DFT results

Q: What does PBEsol give for the Zr vacancy on Al-terminated D023 Al3Zr(110) (ideal cut, lowest-energy termination) (remark: not checked against measurements; its lowest form is Al vacancy plus Al on Zr's site)?
A: The E$_{f}$^eff at 300 °C (relative to stoichiometric bulk) is 1.78 eV.

Task: estimate the PBEsol result for an adatom of silicon on the Si-terminated (110) facet of RhSi (B20) (ideal cut, lowest-energy termination) (remark: not checked against measurements).
Answer: E$_{f}$^eff at 300 °C (relative to stoichiometric bulk) 0.79 eV